alpha-germanium monotelluride (11-20) surface, 6.2-Å-thick slab by PBEsol → ⟨d_NN⟩ 2.669 Å, slab thickness between the outermost nuclei 4.034 Å, minimum nearest-neighbour distance 2.564 Å